Simulation summary

One impact of a neutral 25 eV O atom on clean W(110) surface (incident along the normal, on a line that passes 0.87 Å from W at the top and 0.84 Å from W 2.1 Å below the top, slab at 0 K) was studied in RPBE molecular dynamics (remark: not checked against measurements; one trajectory, not a mean), where its max. O depth relative to the highest host atom (positive below, negative above) equals -0.52 Å and its peak slab-atom recoil energy equals 3.47 eV.